Simulation summary

formula  space group  theory  result
Na6Hf2O7  P-1  r2SCAN  average atomic basin volume of sodium from Bader analysis 8.6 Å^3; average atomic basin volume of hafnium from Bader analysis 10.3 Å^3; average atomic basin volume of oxygen from Bader analysis 16.9 Å^3
ScPd4Sb  C2/m  r2SCAN  plasma frequency 4.69 eV; root mean square (RMS) electron velocity on the Fermi surface 6.12 ×10⁵ m/s; ρλ 14.4 ×10⁻¹⁶ Ω m²; lowest plasma frequency ωp 4.02 eV; largest principal plasma frequency 5.67 eV; ρλ product along the best axis 10.1 ×10⁻¹⁶ Ω m²
ZnScInSe3  Cmcm  r2SCAN+rVV10  V/N 24 A^3/atom
USiSe  I4/mmm  r2SCAN  μ_0M_s 0.39 T; spin polarization at the Fermi level 67 %
Pb5Bi17O23(PO4)5  Cm  r2SCAN shifted to the HSE06 gap  refractive index n (λ → ∞) 2.18; optical permittivity ε_opt 4.73; refractive index at 589 nm 2.25; long-wavelength refractive-index anisotropy 0.021; Δn at 589 nm 0.024; V-number 22
MgAg5Au4  P-1  r2SCAN  plasma frequency 7.51 eV; root mean square (RMS) electron velocity on the Fermi surface 12.0 ×10⁵ m/s; ρλ 10.8 ×10⁻¹⁶ Ω m²; lowest plasma frequency ωp 7.09 eV; largest principal plasma frequency 7.86 eV; ρλ product along the best axis 9.95 ×10⁻¹⁶ Ω m²
VCo6Ga  P4/mmm  r2SCAN  Re(ε) at 633 nm -5.8; imaginary part of the dielectric constant at a wavelength of 633 nm 37
C16H10HgN4O2  P-1  r2SCAN+rVV10  average atomic basin volume of mercury from Bader analysis 23.0 Å^3; average atomic basin volume of carbon from Bader analysis 9.3 Å^3; average atomic basin volume of oxygen from Bader analysis 17.3 Å^3; average atomic basin volume of nitrogen from Bader analysis 13.8 Å^3; average atomic basin volume of hydrogen from Bader analysis 6.7 Å^3
Cu2InSnSe4  I-42m  r2SCAN+rVV10  formation energy per atom -0.4 eV per atom
RaSrSi  Pnma  r2SCAN  Bader partial charge averaged over Ra sites 1.11 e; Bader partial charge averaged over Sr sites 1.26 e; Bader partial charge averaged over Si sites -2.37 e
KLiTlCl3  P21/m  r2SCAN+rVV10 shifted to the HSE06 gap  refractive index n (λ → ∞) 1.72; optical permittivity ε_opt 2.96; refractive index at 589 nm 1.76; long-wavelength refractive-index anisotropy 0.035; Δn at 589 nm 0.039; V-number 29
La2Cu4Zn3Ga  P-4m2  r2SCAN  Bader partial charge averaged over La sites 1.51 e; Bader partial charge averaged over Cu sites -0.53 e; Bader partial charge averaged over Zn sites -0.21 e; Bader partial charge averaged over Ga sites -0.27 e